Computed values

An O atom (bonded to 2 In, 1 Ga and 1 Zn; 2.71 Å from the defect) at an O vacancy holding one H (charge -1; as H on metal; the missing O was bonded to 2 In, 1 Ga and 1 Zn; nearest metals Ga at 1.7 Å, Zn at 2.6 Å, In at 2.6 Å, In at 3.0 Å and Zn at 3.4 Å) in low-density a-InGaZnO4 model with ρ = 4.75 g·cm⁻³ was studied in r²SCAN (remark: not checked against measurements; a learned potential made the glass; it may ionize in a larger cell; metals trap two of the electrons, and in HSE06 such forms are almost never as stable as charge +1; includes a lasting rearrangement of the glass; without the cell's charged background, about 0.2 eV higher per unit of positive charge; with the core hole its sign may differ), where its O 1s binding energy shift in the initial-state approximation, relative to the O mean in the pristine film equals 0.34 eV and its ΔE_B(O 1s, initial state) with respect to the same site in the defect-free cell equals -0.30 eV.
Within HSE06 (partly with r2SCAN force constants) + T-matrix and Boltzmann transport, interstitial Al in zinc-blende GaAs [F-43m] (charge +3, no free-carrier scattering, 1e20 defects/cm³) (remark: the same calculation in r2SCAN missed its lab check on dopants that give free carriers; the defect's scattering is probably a little low) is found to have an average rate of phonon scattering by defects at 0.5 THz from bond-stiffness changes alone of 0.0082 ns⁻¹, an average rate of phonon scattering by defects at 1 THz from bond-stiffness changes alone of 0.20 ns⁻¹, an average rate of phonon scattering by defects at 1.5 THz from bond-stiffness changes alone of 3.0 ns⁻¹, an average rate of phonon scattering by defects at 2 THz from bond-stiffness changes alone of 62 ns⁻¹, an average rate of phonon scattering by defects at 3 THz from bond-stiffness changes alone of 54 ns⁻¹ and an average rate of phonon scattering by defects at 4 THz from bond-stiffness changes alone of 210 ns⁻¹.
A surface Si atom (bonded to 2 F and 2 Si; 1.5 Å below the adsorbate-free surface's top heavy atom) beside reacted GaMe3 (split into C2H6Ga (on Si) and CH3 (on Si)) on (2×1)-reconstructed Si(100) surface with each dimer atom capped by one F (coverage 0.85 × 10¹⁴ cm⁻²) was studied in r2SCAN ΔSCF on r2SCAN+rVV10 geometries (remark: its lab check passed, but had no case like this; other products may be lower), where its Si 2p3/2 XPS peak position on a binding-energy scale zeroed at the adsorbate-free surface's vacuum level and calibrated with one measured line equals 108.09 eV, its Si 2p3/2 core-level shift with respect to the substrate line equals 2.54 eV, its Si 2p3/2 initial-state shift vs. the substrate line equals 1.73 eV and its relaxation contribution to the Si 2p3/2 chemical shift with respect to the substrate peak equals 0.81 eV.
Within HSE06 on r2SCAN geometries, an O atom (bonded to 1 In, 1 Ga and 1 Zn; 2.94 Å from the defect) at interstitial H (charge -1; as H on metal; nearest metals Zn at 1.7 Å, In at 1.9 Å, Zn at 2.7 Å, Ga at 2.9 Å and Zn at 3.4 Å) in amorphous oxide with a metal composition of In:Ga:Zn = 1:1:2 (remark: such values missed their lab check; a learned potential made the glass; usually not the lowest form at this charge; includes a lasting rearrangement of the glass; the sign means little, as η is near 1) is found to have a C_Q(¹⁷O) of -3.52 MHz.
The H-Si pair (H(i)–Si(Al)) in alpha-Al2O3 [R-3c] (charge -1, spin 1/2, about C3 symmetry, nucleus: O with 1 Si at 1.80 Å and 3 Al at 1.87 to 1.96 Å, 1.8 Å from the atom with the most spin, mean of 3 alike) was studied in HSE06, where its a_iso(¹⁷O) equals -99.2 MHz, its A_dip(¹⁷O) (A∥ = A_iso + 2A_dip) equals -10.8 MHz, its ¹⁷O nuclear quadrupole coupling e²Qq/h equals 2.61 MHz, its quadrupolar asymmetry parameter η_Q equals 0.23, its atomic spin population (Voronoi partitioning) equals 0.070 electrons and its local s-channel spin population (PAW-sphere projection) equals 0.011 electrons.
Within r2SCAN+rVV10, MoO2Cl2 adsorbed on a full inhibitor layer of acetic acid (bound by AcOH → C2H3O2* + ½ H2; 7.4 per nm²), less one molecule per cell, on bare W(110) (1.48 nm² cell) (remark: the inhibitors move aside, over an unknown barrier) is found to have a minimum Mo(molecule)–O(inhibitor) distance of 2.31 angstrom, a shortest O–W distance between the molecule and the surface (O in the molecule, W in the surface) of 1.92 angstrom, a precursor Mo height relative to the top of the undisturbed layer (highest heavy atom) of -0.5 angstrom and a Bader net charge of the adsorbate of -0.75 e.
The reaction O-H* + HfCl4 → O-HfCl3* + HCl at a full inhibitor layer of trimethoxy(phenyl)silane (bound by SiPh(OMe)3 + H* → SiC8H11O2* + CH4O; 2.1 per nm²), less one molecule per cell, on amorphous SiO2 with 4.1 OH per nm² (1.45 nm² cell) was studied in ωB97M-V//r2SCAN+rVV10 (remark: not checked against measurements; one patch of a glass that a learned potential made; the reference layer relaxed to a lower form; the slab has a lower form), where its saddle-point energy relative to the isolated reactants equals -0.85 eV, its reaction barrier from the adsorbed state equals 0.60 eV, its shift of the transition-state energy by the inhibitor, inhibited less uninhibited surface, each at its best site equals -0.13 eV, its ΔE_r for forming the adsorbed products from the non-interacting reactants equals -1.19 eV and its reaction energy between isolated reactants and isolated products equals -0.77 eV.
One H2 molecule in glassy HfO2 (passing through a ring of 4 Hf and 4 O at one periodic cell's bottleneck, centred 1.61 Å from the nearest atom of the undisturbed structure, closest contact 1.82 Å between H of the gas and O of the glass) was studied in transition-state theory on r2SCAN+rVV10 (remark: not checked against measurements; a learned potential made the glass; for the intact gas, which may also react with the glass; uncertain by an order of magnitude or more; a real film may be far more permeable), where its cell-specific log10 permeability (mol/(m s Pa), dilute gas, T = 25 °C) equals -49.3, its cell-specific log10 permeability (mol/(m s Pa), dilute gas, T = 200 °C) equals -36.2 and its cell-specific log10 permeability (mol/(m s Pa), dilute gas, T = 400 °C) equals -29.6.
gaseous SnEt3 (name: triethyltin) was studied in PBE0-D3(BJ)//ωB97X-D3(BJ) (remark: not checked against measurements), where its vertical ionization potential equals 6.91 eV, its adiabatic ionization energy (AIE) equals 6.07 eV, its vertical electron affinity equals 0.90 eV, its AEA equals 1.51 eV and its vertical detachment energy of the anion equals 1.86 eV.
Within r2SCAN+rVV10 with HSE06 band edges, a B interstitial defect in tellurantimony (Sb2Te3) (Δμ_i = 0 for all elements, relative to the elemental phases) (remark: an unsure finite-size correction; a lower state may be missing; not checked against measurements) is found to have a defect formation enthalpy with the Fermi energy at midgap of 2.24 eV and a favored charge state for the Fermi level at the gap center of 1 e.
The etch step (*N)2SiF2 + HF(g) → (*N)SiF3 + *NH (HF breaking the Si-N back bond; once the site has reacted with 1 HF; the site also has a dative bond to *NH2) on β-Si3N4(0001) surface with 6.0 F atoms and 6.0 NH groups per nm² (simulation cell of 1.50 nm²) was studied in transition-state theory on HSE06-D3(BJ)//r2SCAN+rVV10 (remark: r2SCAN+rVV10 missed its lab check on barriers; a lower adsorbed state, with the proton already passed, may exist), where its log10 of the rate constant in s⁻¹ for reaction from the adsorbed state at 25 °C equals -4.9, its log10 of the rate constant in s⁻¹ for reaction from the adsorbed state at 250 °C equals 2.3 and its log10 of the rate constant in s⁻¹ for reaction from the adsorbed state at 600 °C equals 6.1.
Within scalar-relativistic r2SCAN, the isolated neutral Ne–Ta diatomic system (most stable electronic state found) is found to have a relative energy E_rel of the second-lowest vs. the lowest electronic configuration found at 0.6 Å of 0.64 eV, a relative energy E_rel of the second-lowest vs. the lowest electronic configuration found at 0.8 Å of 0.06 eV, a relative energy E_rel of the second-lowest vs. the lowest electronic configuration found at 1.2 Å of 0.51 eV, a relative energy E_rel of the second-lowest vs. the lowest electronic configuration found at 1.3 Å of 0.10 eV, a relative energy E_rel of the second-lowest vs. the lowest electronic configuration found at 1.4 Å of 0.64 eV and a relative energy E_rel of the second-lowest vs. the lowest electronic configuration found at 1.5 Å of 0.38 eV.
Within PBE0-D3(BJ), the gas-phase reaction Sc(MeCp)3 → Sc(cyclo[C(CH2)CHCHCHCH])(MeCp) + MeCpH (MeCpH: 1-methylcyclopentadiene) (remark: a bond opens before this saddle, over an unknown barrier) is found to have a modulus of the imaginary harmonic frequency of the transition structure of 1090 1/cm, a d_TS(C-H), breaking bond of 1.623 angstrom, a d_TS(Sc-C), breaking bond of 2.607 angstrom and a forming C-H bond distance at the TS of 1.354 angstrom.
a pseudomorphic Pt overlayer on Au(110) was studied in RPBE (remark: the same calculation in r2SCAN+rVV10 missed its lab check on wetting; two layers have merged into one denser, buckled layer), where its film growth energy per atom for monolayer 3, referenced to the relaxed bulk metal equals 0.17 eV.
The initial uptake of MoF6 after the inhibitor aniline (100 Pa; a full layer wherever it stays) on bare W(110) versus amorphous Si3N4 with surface densities of 4.3 nm⁻² NH2 and 4.3 nm⁻² NH (10 Pa precursor partial pressure) was studied in transition-state theory on rev-vdW-DF2//r2SCAN+rVV10 (no better than guessing on published processes) (remark: this method missed its lab check on sticking probabilities; first steps on ideal surfaces, not a film's selectivity; one patch of a glass that a learned potential made; the slab has a lower form; this approach missed its lab check on selectivity; uptake on W(110) may be too high), where its log10[uptake rate on W(110) / uptake rate on Si3N4] at 250 °C equals 2.2, its log10[uptake rate on W(110) / uptake rate on Si3N4] at 400 °C equals 2.9 and its log10[uptake rate on W(110) / uptake rate on Si3N4] at 550 °C equals 3.3.
Ti on Si's site next to interstitial H in 4H-SiC [P63mc] (4H polytype, charge +1, Cs symmetry) was studied in PBEsol at r2SCAN's lattice, where its H–C bond length at the defect equals 1.107 angstrom.
An O atom (bonded to 3 Zn at 1.93 to 1.97 Å) in amorphous In-Zn oxide (In:Zn = 1:1) (defect-free, quenched sample 1) was studied in r²SCAN (remark: such values missed their lab check; a learned potential made the glass), where its C_Q(¹⁷O) equals 4.51 MHz and its η_Q equals 0.56.
Within scalar-relativistic LDA, the isolated neutral He–Zn diatomic system (lowest unrestricted SCF solution located) (remark: unlike r2SCAN's) is found to have a N_α − N_β at R = 0.4 Å of 0.00, a N_α − N_β at R = 0.45 Å of 0.00 and a N_α − N_β at R = 0.5 Å of 0.00.
Within PBEsol ΔSCF on r2SCAN+rVV10 geometries, a Cl atom (in Cl3Hf; bonded to Hf; one of 2 alike) of the adsorbed product of the step HfCl4 → HfCl3* + Cl* on Co(0001) (clean surface) (coverage 1.19 × 10¹⁴ cm⁻²) (remark: its lab check passed, but had no case like this; the product may have lower forms) is found to have a binding energy of the Cl 2p3/2 photoemission line (zero at the Fermi level, calibrated using one measured line) of 198.72 eV.
the gas-phase reaction CH3NC(CH3)NCO → CH3NC(CH3)N + CO was studied in ωB97M(2)//PBE0-D3(BJ) (remark: not checked against measurements; a species has a lower, rearranged form), where its molar enthalpy of reaction at 298 K equals 311.6 kJ/mol.
the gas-phase reaction MgCpI → MgCp + I was studied in CCSD(T)//PBE0-D3(BJ) (remark: not checked against measurements), where its enthalpy of bond dissociation at 298 K equals 341.6 kJ/mol.
Within r2SCAN+rVV10, the reaction O-H* + MoO2Cl2 → O-MoO2Cl* + HCl at a full inhibitor layer of ethanol (bound by EtOH + OH* → C2H5O* + H2O; 4.7 per nm²), less one molecule per cell, on amorphous Ta2O5 with 4.7 OH/nm² (A = 1.27 nm² per cell) (remark: not checked against measurements; one patch of a glass that a learned potential made; the slab has a lower form) is found to have a reaction energy between isolated reactants and isolated products of -0.04 eV.
Within rev-vdW-DF2, *H2O + *Cl → *HCl + *OH on Rh(211) (remark: freeing the products takes more than this barrier; a reactant or product has no intact minimum) is found to have a d_TS(O-H), breaking bond of 1.70 angstrom, a forming H-Cl bond distance at the TS of 1.38 angstrom, a magnitude of the TS imaginary frequency with the slab atoms held fixed of 171 1/cm, a net Bader charge of the adsorbate at the transition state of -0.44 e and a zero-point energy contribution to the forward activation barrier of -0.11 eV.
Within DD-PBE0 on r2SCAN+rVV10 geometries, RP-phase Ca2TiO4 (Pbca phase, (001) film at a biaxial misfit strain of 0%) (remark: not checked against measurements) is found to have a calculated electronic band gap of 4.27 eV.